PBEsol gives VRu2Si (P4/mmm, No. 123) a C13 of 213.0 GPa, a C33 of 404.5 GPa, a C44 of 137.8 GPa, a polarization-averaged intraband plasma energy of 5.044 eV, a basal-plane Drude plasma energy ħω_p of 5.863 eV and a c-axis unscreened plasma energy of 2.756 eV.
HSE06 predicts that Zr2TiRh (P4/mmm, No. 123) has a C13 of 104.3 GPa, a C33 of 176.1 GPa, a C44 of 52.42 GPa, a VRH Poisson's ratio of 0.332, a v_L (polycrystal) of 5.250 km/s and a polycrystalline shear wave velocity of 2.632 km/s.
PBEsol predicts that Al5AsSb4 (R3m) has a C13 of 30.96 GPa, a C33 of 108.9 GPa, a C44 of 26.70 GPa, a VRH Poisson's ratio of 0.273, an empirical-model Hv of 4.549 GPa and a v_L (polycrystal) of 4.833 km/s.
PBEsol gives RbGaTe2 (I4/mcm, No. 140) a C13 of 7.86 GPa, a C33 of 56.85 GPa, a C44 of 9.71 GPa, a VRH Poisson's ratio of 0.256, a v_L (polycrystal) of 2.579 km/s and a polycrystalline shear wave velocity of 1.476 km/s.
PBEsol gives CdHg2Zn3S6 (P3m1) a C13 of 47.94 GPa, a C33 of 126.3 GPa, a C44 of 19.51 GPa, a VRH Poisson's ratio of 0.349, a v_L (polycrystal) of 4.140 km/s and a polycrystalline shear wave velocity of 1.995 km/s.
PBEsol predicts that ZnGa4P4S (R3m, No. 160) has a C13 of 40.66 GPa, a C33 of 166.9 GPa, a C44 of 42.72 GPa, a VRH Poisson's ratio of 0.253, a v_L (polycrystal) of 5.974 km/s and a polycrystalline shear wave velocity of 3.434 km/s.
PBEsol gives Li2TlAsI6 (R-3, No. 148) a C13 of 7.20 GPa, a C33 of 15.57 GPa, a C44 of 7.27 GPa, a VRH Poisson's ratio of 0.245, a v_L (polycrystal) of 2.202 km/s and a polycrystalline shear wave velocity of 1.279 km/s.
PBEsol predicts that ZnAl2Te4 (I-4) has a C13 of 26.32 GPa, a C33 of 52.49 GPa, a C44 of 28.73 GPa, a VRH Poisson's ratio of 0.247, a v_L (polycrystal) of 3.535 km/s and a polycrystalline shear wave velocity of 2.049 km/s.
optB88-vdW gives ScGa2AlN4 (P-4m2) a C13 of 134.2 GPa, a C33 of 236.5 GPa, a C44 of 77.67 GPa, a VRH Poisson's ratio of 0.313, a v_L (polycrystal) of 7.590 km/s and a polycrystalline shear wave velocity of 3.957 km/s.
HSE06+D3(BJ) predicts that WVS3Te (P3m1) has a C13 of 22.69 GPa, a C33 of 91.09 GPa, a C44 of 27.24 GPa, a maximum local spin moment of 1.174 Bohr magnetons and a VRH Poisson's ratio of 0.209.
PBEsol+U predicts that LaLuCu2O2S2 (P4mm) has a C13 of 62.22 GPa, a C33 of 122.6 GPa, a C44 of 8.92 GPa, a VRH Poisson's ratio of 0.370, a v_L (polycrystal) of 4.244 km/s and a polycrystalline shear wave velocity of 1.930 km/s.
BEEF-vdW predicts that CdNbPd2 (P4/mmm) has a C13 of 102.2 GPa, a C33 of 178.7 GPa, a C44 of 69.80 GPa, a VRH Poisson's ratio of 0.320, a v_L (polycrystal) of 4.493 km/s and a polycrystalline shear wave velocity of 2.313 km/s.
PBEsol gives Mn2Fe2Ni (I4mm, No. 107) (remark: doubtful) a C13 of 142.4 GPa, a C33 of 320.4 GPa, a C44 of 140.5 GPa, a maximum local spin moment of 2.304 Bohr magnetons, a VRH Poisson's ratio of 0.269 and a v_L (polycrystal) of 6.269 km/s.
PBEsol predicts that Sc2InSe (R-3m, No. 166) has a C13 of 60.75 GPa, a C33 of 120.6 GPa, a C44 of 57.08 GPa, a polarization-averaged intraband plasma energy of 3.603 eV, a basal-plane Drude plasma energy ħω_p of 3.772 eV and a c-axis unscreened plasma energy of 3.239 eV.
PBEsol predicts that Sr4SbBiO (I4mm, No. 107) has a C13 of 22.08 GPa, a C33 of 59.39 GPa, a C44 of 23.23 GPa, a VRH Poisson's ratio of 0.228, a v_L (polycrystal) of 3.724 km/s and a polycrystalline shear wave velocity of 2.212 km/s.
PBEsol predicts that CaNi2Ga (R-3m, No. 166) has a C13 of 23.92 GPa, a C33 of 99.66 GPa, a C44 of 16.43 GPa, a polarization-averaged intraband plasma energy of 5.491 eV, a basal-plane Drude plasma energy ħω_p of 6.378 eV and a c-axis unscreened plasma energy of 3.017 eV.